Formula & Symmetry & Functional & Remark & Result \\
\hline
P63mc GaN(10-10) on Pmmm KAuO2(011) & - & r²SCAN+rVV10 & - & work of separation W$_{sep}$ 1.18 J/m²; shortest film–substrate distance 1.98 angstrom; potential step due to the interface dipole 1.93 eV \\
Ruddlesden-Popper Ca$_{3}$Ti$_{2}$O$_{7}$(100) deposited on orthorhombic SrBi$_{2}$Ta$_{2}$O$_{9}$(100) & - & r²SCAN+rVV10 & - & shortest film–substrate distance 2.30 angstrom; potential step due to the interface dipole -3.20 eV \\
NiSi$_{2}$(111)/1L-MoSe$_{2}$ & - & r²SCAN+rVV10 with HSE06 band edges & this method failed a lab check: a barrier's change between two contacts, against spectra & n-type SBH 0.710 eV; p-type SBH 1.09 eV \\
F-43m BAs(110) on Pm-3m Ca3BiN(100), fit 2 & - & r²SCAN+rVV10 & - & work of separation W$_{sep}$ 1.50 J/m²; shortest film–substrate distance 1.44 angstrom; potential step due to the interface dipole 2.21 eV \\
MoSi2-type TaNi$_{2}$(001) on top of tetragonal CuInS$_{2}$(110) & - & r²SCAN+rVV10 with HSE06 band edges & this method failed a lab check: a barrier's change between two metals on one substrate & n-type SBH -0.0967 eV; p-type SBH 1.29 eV \\
hexagonal WC(10-10) deposited on face-centered cubic Ag(100) & - & r²SCAN+rVV10 & - & work of separation W$_{sep}$ 2.61 J/m²; shortest film–substrate distance 2.44 angstrom; interfacial contact potential 1.14 eV \\
(221)-oriented cubic titanium tungsten nitride TiW$_{3}$N$_{4}$ surface & No. 221 & r2SCAN & perhaps lowered by a distortion & surface energy per unit area 0.42 J/m² \\
P-4m2 InGaAs2(112) [zincblende (110)] on Pnma SrSnO3(001), fit 2 & - & r²SCAN+rVV10 with HSE06 band edges & - & valence-band edge of InGaAs$_{2}$ above that of SrSnO$_{3}$ 3.55 eV; conduction-band edge of InGaAs$_{2}$ above that of SrSnO$_{3}$ 0.540 eV \\